First-principles data

C10H24N2NiO6 (C2), at 2 GPa; optB86b-vdW+U; magnetic moment 0.05 μB/atom
ZnCuSn₂O₆ (R3, No. 146); revTPSS; magnetic moment 0.10 μB/atom
NiV₂O₆ (nickel metavanadate) (Cmmm, No. 65), lattice parameters set to NiTa₂O₆ values; DFT-PBEsol; magnetic moment 0.22 μB/atom
MnAu₂ (C2/m, No. 12), lattice parameters set to MnPd₂ values; optPBE-vdW; magnetic moment 0.00 μB/atom; vs expt.: unstrained MnAu2 (I4/mmm): saturation moment per atom 1.16 μB (in a saturating field, field-induced ferromagnetic state, above 20 kOe)
Tl2MnNiF7 (Imma); DFT-r2SCAN; magnetic moment 0.18 μB/atom
MnCr₂SiSe₆ (R3, No. 146), -1% biaxial strain parallel to (0001); MS-PBEl; magnetic moment 1.10 μB/atom
SbNiF₆ (R3̄, No. 148), 3 GPa; DFT-PBEsol; magnetic moment 0.16 μB/atom
Mn₃Co₄Si (P4/mmm, No. 123); DFT-r2SCAN; magnetic moment 1.66 μB/atom
Pt2PdNi3 (P2/m), on the lattice of Co2PdNi3; DFT (LDA); magnetic moment 0.28 μB/atom
β-oxygen, 0.5 GPa; r2SCAN+D3(BJ); magnetic moment 1.00 μB/atom
Ba₂Fe₁₃O₂₂ (Cmce, No. 64); r2SCAN+rVV10; magnetic moment 1.68 μB/atom
Ca₃NiMnO₆ (R3̄c, No. 167), -3.6% biaxial strain parallel to (112̄0); DFT-r2SCAN (remark: not the ground state); magnetic moment 0.45 μB/atom
BaSrScFeO6 (F-43m), on the lattice of BaSrLaFeO6; DFT-PBEsol; magnetic moment 0.30 μB/atom
RuPt₂AgCu₄ (R3̄m, No. 166), +1.5% biaxial strain parallel to (112̄0); DFT-PBEsol; magnetic moment 0.25 μB/atom
KNp₂Se₆ (Immm, No. 71); r2SCAN-L; magnetic moment 0.71 μB/atom
Mn3Zn11 (Immm); DFT (LDA); magnetic moment 0.55 μB/atom
Sr₃CaNi₄O₈ (Pm, No. 6); DFT-r2SCAN; magnetic moment 0.50 μB/atom
MnCo2Ga3 (P4/mmm); HSEsol (remark: doubtful: the run may have ended in a false, metastable or unconverged electronic or spin state); magnetic moment 0.60 μB/atom
CrGeF4 (C2/c), at 3 GPa; r2SCAN+rVV10; magnetic moment 0.67 μB/atom
FePt2Zn (P4/mmm), +2.4% biaxial strain in the (001) plane; DFT-PBEsol; magnetic moment 0.88 μB/atom
CoRu₅Sn₆ (C2/m, No. 12), -1.2% biaxial strain parallel to (001); DFT-HSE06 (remark: doubtful); magnetic moment 0.41 μB/atom
Y₂Mn₃RuSi₄ (P4̄m2, No. 115); DFT-r2SCAN; magnetic moment 0.72 μB/atom
Cr₃CoAl₄ (P4/mmm, No. 123); DFT-r2SCAN; magnetic moment 1.15 μB/atom
NpNi₂Si₂ (I4/mmm, No. 139); DFT-HSE06; magnetic moment 0.00 μB/atom
RbMnTe₂ (I4̄m2, No. 119); SCAN; magnetic moment 1.00 μB/atom
MgVI₄ (C2/m, No. 12), magnetic ordering: UUD; r2SCAN+D3(BJ); magnetic moment 0.17 μB/atom
Cs₂MnF₂Br₄ (I4/mmm, No. 139); WC; magnetic moment 0.33 μB/atom
Gd2Cu2S5 (P42/m); HSEsol; magnetic moment 1.41 μB/atom
C₁₄H₈Fe₂N₆O₄S₄ (P1̄, No. 2); SCAN; magnetic moment 0.05 μB/atom
Mn5Sn6 (Immm); DFT-PBEsol (remark: not the ground state); magnetic moment 1.25 μB/atom
Ru₄CoAu₄ (I4/mmm, No. 139), -3.6% equibiaxial strain in (100), other strain components zero; DFT-r2SCAN; magnetic moment 0.47 μB/atom
pyrite-type manganese ditelluride; DFT (LDA); magnetic moment 1.43 μB/atom